crystal; case; method; remark; result
amorphous InGaZnO_x (In/Ga/Zn molar ratio 4/1/1); "O atom (bonded to 2 In and 2 Zn; 2.87 Å from the defect) at an O vacancy with one H 2.6 Å away (charge -1; as H on metal; the missing O was bonded to 3 In and 1 Zn; the metals nearest to the vacant site are Ga at 1.7 Å, In at 1.7 Å, In at 2.5 Å, In at 2.9 Å and Zn at 3.2 Å)"; r²SCAN; "such values missed their lab check; a learned potential made the glass; metals trap two of the electrons, and in HSE06 such forms are almost never as stable as charge +1"; "NQCC C_Q for ¹⁷O 2.44 MHz; electric field gradient asymmetry parameter 0.83"
amorphous InGaZnO_x (In/Ga/Zn molar ratio 2/3/1); "O atom (bonded to 3 Ga; 2.97 Å from the defect) at an O vacancy (charge +2; the missing O was bonded to 1 In, 2 Ga and 1 Zn; nearest metals Zn at 2.2 Å, Ga at 2.3 Å, Ga at 2.3 Å, In at 2.5 Å and Ga at 3.3 Å)"; LAK on r²SCAN geometries; "such values missed their lab check; a learned potential made the glass; includes a lasting rearrangement of the glass"; NQCC C_Q for ¹⁷O 6.07 MHz
amorphous In-Ga oxide (In:Ga = 1:5); "O atom (bonded to 3 Ga; 2.53 Å from the defect) at an O vacancy holding two H (charge 0; as two H on metals; the missing O was bonded to 3 Ga; nearest metals Ga at 2.0 Å, Ga at 2.1 Å, Ga at 2.5 Å, Ga at 3.4 Å and In at 3.5 Å)"; r²SCAN; "such values missed their lab check; a learned potential made the glass"; "NQCC C_Q for ¹⁷O 6.20 MHz; electric field gradient asymmetry parameter 0.52"
amorphous In-Ga-Zn oxide (In:Ga:Zn = 2:1:3); O atom (bonded to 2 In and 1 Zn at 1.98 to 2.15 Å), defect-free, quenched sample 4; r²SCAN with semicore states; "such values missed their lab check; a learned potential made the glass"; NQCC C_Q for ¹⁷O -3.58 MHz
amorphous In-Ga-O with In:Ga = 2:1; "O atom (bonded to 3 In and 1 Ga; 3.38 Å from the defect) at interstitial H (charge -1; as a hydroxyl; nearest metals In at 2.1 Å, In at 2.4 Å, In at 2.4 Å, In at 2.7 Å and In at 2.8 Å)"; HSE06 on r²SCAN geometries; "such values missed their lab check; a learned potential made the glass; the structure isn't a minimum in HSE06; it may ionize in a larger cell; metals trap two of the electrons, and in HSE06 such forms are almost never as stable as charge +1"; NQCC C_Q for ¹⁷O 2.67 MHz
amorphous Ga-Zn-O with Ga:Zn = 2:1; "O atom (neighbours Ga at 1.87 Å (which has 4 O), Ga at 1.93 Å (5 O), Zn at 1.94 Å (4 O); 2.36 Å from the defect) at interstitial H (charge -1; as H on metal; nearest metals Ga at 1.5 Å, Zn at 2.2 Å, Ga at 2.7 Å, Ga at 3.2 Å and Zn at 3.7 Å)"; HSE06 on r²SCAN geometries; "such values missed their lab check; a learned potential made the glass; usually not the lowest form at this charge"; "NQCC C_Q for ¹⁷O 3.53 MHz; electric field gradient asymmetry parameter 0.38"
amorphous In-Ga-Zn oxide (In:Ga:Zn = 3:1:1); O atom (bonded to 1 In, 1 Ga and 1 Zn at 1.89 to 2.09 Å), defect-free, quenched sample 6; LAK on r²SCAN geometries; "such values missed their lab check; a learned potential made the glass"; NQCC C_Q for ¹⁷O 4.45 MHz
amorphous Ga₂O₃ (a-Ga₂O₃); "O atom (bonded to 3 Ga; 3.13 Å from the defect) at interstitial H (charge +1; as a hydroxyl; nearest metals Ga at 2.4 Å, Ga at 2.4 Å, Ga at 2.8 Å, Ga at 3.0 Å and Ga at 3.3 Å)"; HSE06 on r²SCAN geometries; "such values missed their lab check; a learned potential made the glass"; NQCC C_Q for ¹⁷O 5.96 MHz
amorphous In-Ga-O with In:Ga = 1:2; "O atom (bonded to 1 In and 2 Ga; 2.82 Å from the defect) at interstitial H (charge -1; as H on metal; nearest metals Ga at 1.6 Å, In at 2.5 Å, Ga at 2.7 Å, Ga at 2.8 Å and In at 3.5 Å)"; LAK on r²SCAN geometries; "such values missed their lab check; a learned potential made the glass; usually not the lowest form at this charge; includes a lasting rearrangement of the glass"; NQCC C_Q for ¹⁷O 4.77 MHz
amorphous In-Zn-O with In:Zn = 2:1; "O atom (neighbours Zn at 2.10 Å (which has 4 O), In at 2.11 Å (4 O), In at 2.11 Å (6 O), In at 2.32 Å (6 O); 2.59 Å from the defect) at interstitial H (charge -1; as H on metal; nearest metals Zn at 1.9 Å, In at 2.0 Å, Zn at 2.1 Å, Zn at 2.8 Å and In at 3.3 Å)"; HSE06 on r²SCAN geometries; "such values missed their lab check; a learned potential made the glass; usually not the lowest form at this charge"; "NQCC C_Q for ¹⁷O 2.57 MHz; electric field gradient asymmetry parameter 0.60"
amorphous InGaZnO_x (In/Ga/Zn molar ratio 1/3/2); "O atom (bonded to 2 Ga and 1 Zn; 3.74 Å from the defect) at interstitial H (charge -1; as a hydroxyl; nearest metals Zn at 2.3 Å, Zn at 2.4 Å, Ga at 2.6 Å, In at 2.6 Å and In at 3.0 Å)"; LAK on r²SCAN geometries; "such values missed their lab check; a learned potential made the glass; metals trap two of the electrons, and in HSE06 such forms are almost never as stable as charge +1"; NQCC C_Q for ¹⁷O 5.01 MHz
amorphous Ga-Zn-O with Ga:Zn = 5:1; "O atom (bonded to 1 Ga and 2 Zn; 3.58 Å from the defect) at an O vacancy (charge 0; the missing O was bonded to 3 Ga and 1 Zn; nearest metals Ga at 1.4 Å, Ga at 1.8 Å, Zn at 2.6 Å, Ga at 2.8 Å and Ga at 3.5 Å)"; LAK on r²SCAN geometries; "such values missed their lab check; a learned potential made the glass; includes a lasting rearrangement of the glass"; NQCC C_Q for ¹⁷O 4.63 MHz
amorphous InGaZnO₄ with a low mass density of 5.24 g cm⁻³; "O atom (bonded to 1 In, 1 Ga and 1 Zn; to 1 In, 1 Ga and 2 Zn without the defect; 3.38 Å from the defect) at interstitial H (charge +1; as a hydroxyl; nearest metals Zn at 2.4 Å, Zn at 2.4 Å, Zn at 2.7 Å, In at 2.8 Å and Ga at 2.9 Å)"; HSE06 on r²SCAN geometries; "such values missed their lab check; a learned potential made the glass; includes a lasting rearrangement of the glass; the sign means little, as η is near 1"; NQCC C_Q for ¹⁷O 4.88 MHz
amorphous In-Zn-O with In:Zn = 5:1; "O atom (bonded to 4 In; 3.04 Å from the defect) at an O vacancy holding two H (charge +2; as one H on metal and a hydroxyl; the missing O was bonded to 2 In and 1 Zn; nearest metals Zn at 1.8 Å, In at 2.2 Å, In at 2.5 Å, In at 3.4 Å and In at 3.4 Å)"; LAK on r²SCAN geometries; "such values missed their lab check; a learned potential made the glass"; NQCC C_Q for ¹⁷O 1.96 MHz
amorphous Ga-Zn-O with Ga:Zn = 1:2; "O atom (bonded to 1 Ga and 2 Zn; 1.92 Å from the defect) at an O vacancy (charge +2; the missing O was bonded to 3 Zn; nearest metals Zn at 1.8 Å, Zn at 1.9 Å, Ga at 3.0 Å, Ga at 3.1 Å and Ga at 3.2 Å)"; LAK on r²SCAN geometries; "such values missed their lab check; a learned potential made the glass; includes a lasting rearrangement of the glass"; NQCC C_Q for ¹⁷O -4.34 MHz
amorphous In-Ga-O with In:Ga = 3:1; O atom (bonded to 2 In and 1 Ga at 1.90 to 2.29 Å), quenched sample no. 6, free of defects; LAK on r²SCAN geometries; "such values missed their lab check; a learned potential made the glass"; NQCC C_Q for ¹⁷O 4.31 MHz
amorphous InGaZnO_x (In/Ga/Zn molar ratio 1/2/1); "O atom (bonded to 2 Ga and 1 Zn; 3.67 Å from the defect) at an O vacancy with one H 3.9 Å away (charge -1; as H on metal; the missing O was bonded to 1 In, 2 Ga and 1 Zn; the metals nearest to the vacant site are Ga at 1.8 Å, In at 2.0 Å, In at 2.2 Å, Zn at 2.5 Å and In at 3.2 Å)"; r²SCAN; "such values missed their lab check; a learned potential made the glass; the structure isn't a minimum in HSE06; metals trap two of the electrons, and in HSE06 such forms are almost never as stable as charge +1"; "NQCC C_Q for ¹⁷O 4.65 MHz; electric field gradient asymmetry parameter 0.78"
amorphous In-Ga-O with In:Ga = 1:1; "O atom (bonded to 3 In and 1 Ga; 3.97 Å from the defect) at interstitial H (charge +1; as a hydroxyl; nearest metals In at 2.5 Å, Ga at 2.7 Å, In at 2.7 Å, In at 2.8 Å and Ga at 2.9 Å)"; HSE06 on r²SCAN geometries; "such values missed their lab check; a learned potential made the glass"; NQCC C_Q for ¹⁷O -2.68 MHz
amorphous InGaZnO_x (In/Ga/Zn molar ratio 1/4/1); "O atom (bonded to 2 Ga and 1 Zn; 3.12 Å from the defect) at interstitial H (charge -1; as a hydroxyl; nearest metals Zn at 2.3 Å, Ga at 2.3 Å, In at 2.5 Å, Ga at 2.8 Å and Ga at 3.0 Å)"; r²SCAN; "such values missed their lab check; a learned potential made the glass; metals trap two of the electrons, and in HSE06 such forms are almost never as stable as charge +1"; "NQCC C_Q for ¹⁷O 5.60 MHz; electric field gradient asymmetry parameter 0.25"
amorphous In-Ga-Zn oxide (In:Ga:Zn = 2:1:2); "O atom (bonded to 2 Ga and 1 Zn; 2.91 Å from the defect) at an O vacancy with one H 3.5 Å away (charge -1; as H on metal; the missing O was bonded to 1 In, 1 Ga and 1 Zn; the metals nearest to the vacant site are Zn at 1.7 Å, In at 1.9 Å, In at 2.4 Å, Zn at 3.3 Å and In at 3.4 Å)"; HSE06 on r²SCAN geometries; "such values missed their lab check; a learned potential made the glass; it may ionize in a larger cell; metals trap two of the electrons, and in HSE06 such forms are almost never as stable as charge +1"; NQCC C_Q for ¹⁷O 4.83 MHz
amorphous In-Zn-O with In:Zn = 1:2; "O atom (bonded to 1 In and 3 Zn; 2.70 Å from the defect) at an O vacancy with two H 4.3 Å away (charge 0; as two H on metals; the missing O was bonded to 4 In; the metals nearest to the vacant site are In at 2.2 Å, In at 2.7 Å, In at 2.7 Å, In at 2.9 Å and Zn at 3.0 Å)"; r²SCAN; "such values missed their lab check; a learned potential made the glass; includes a lasting rearrangement of the glass"; "NQCC C_Q for ¹⁷O 2.69 MHz; electric field gradient asymmetry parameter 0.72"
amorphous InGaZnO_x (In/Ga/Zn molar ratio 3/2/1); "O atom (bonded to 2 In and 1 Ga; 2.62 Å from the defect) at interstitial H (charge -1; as a hydroxyl; nearest metals In at 2.6 Å, In at 2.6 Å, Ga at 2.7 Å, In at 2.7 Å and Ga at 3.0 Å)"; LAK on r²SCAN geometries; "such values missed their lab check; a learned potential made the glass; it may ionize in a larger cell; metals trap two of the electrons, and in HSE06 such forms are almost never as stable as charge +1"; NQCC C_Q for ¹⁷O 5.35 MHz
amorphous In-Ga-Zn oxide (In:Ga:Zn = 1:3:6); "O atom (bonded to 2 Ga and 2 Zn; 3.18 Å from the defect) at an O vacancy (charge 0; the missing O was bonded to 2 Ga and 1 Zn; nearest metals Ga at 1.5 Å, Ga at 1.6 Å, Zn at 2.4 Å, Ga at 3.3 Å and Zn at 3.5 Å)"; r²SCAN; "such values missed their lab check; a learned potential made the glass"; "NQCC C_Q for ¹⁷O 2.36 MHz; electric field gradient asymmetry parameter 0.26"
amorphous InGaZnO_x (In/Ga/Zn molar ratio 5/1/3); O atom (bonded to 2 In and 2 Zn at 2.01 to 2.18 Å), quenched sample no. 5, free of defects; LAK on r²SCAN geometries; "such values missed their lab check; a learned potential made the glass"; NQCC C_Q for ¹⁷O 1.76 MHz